Calculated properties

Q: What does r²SCAN+U give for Li4Mn3Ti5O16 in P1 (remark: the magnetic order is undecided)?
A: The largest atomic moment is 3.99 μB, the magnetisation is 0.20 T and the lead of parallel spins over the best other order is -13 meV per magnetic atom.

Task: estimate the r²SCAN result for orthorhombic IrF4 in Fdd2.
Answer: largest atomic moment 0.45 μB, magnetisation 0.18 T and lead of parallel spins over the best other order 2 meV per magnetic atom

Q: What does r²SCAN+U+rVV10 give for tetragonal MnTlCsCl4 in P4/nmm?
A: The largest atomic moment is 4.44 μB, the magnetisation is 0.00 T and the lead of parallel spins over the best other order is -32 meV per magnetic atom.

Q: What does r²SCAN+rVV10 give for trigonal ZnFe2 in P-3m1?
A: The largest atomic moment is 2.55 μB, the magnetisation is 1.54 T, the size of the spin polarisation at Fermi level is 28 % and the lead of parallel spins over the best other order is 70 meV per magnetic atom.

Task: estimate the r²SCAN result for tetragonal Ni12CrSi3 in P4/mmm (remark: the magnetic order is undecided).
Answer: largest atomic moment 2.24 μB, magnetisation 0.13 T, size of the spin polarisation at Fermi level 36 % and lead of parallel spins over the best other order -1 meV per magnetic atom

Task: estimate the r²SCAN result for cubic Rh3CaC in Pm-3m (remark: the magnetic order is undecided).
Answer: largest atomic moment 0.14 μB, magnetisation 0.07 T, size of the spin polarisation at Fermi level 3 % and lead of parallel spins over the best other order 0.0 meV per magnetic atom

Task: estimate the r²SCAN+U+rVV10 result for tetragonal FeBa2O3Br in P4/nmm.
Answer: largest atomic moment 3.75 μB, magnetisation 0.00 T and lead of parallel spins over the best other order -148 meV per magnetic atom

Q: What does r²SCAN give for rhombohedral Al3VHf2 in R-3m?
A: The largest atomic moment is 1.91 μB, the magnetisation is 0.00 T, the size of the spin polarisation at Fermi level is 0.00 % and the lead of parallel spins over the best other order is -292 meV per magnetic atom.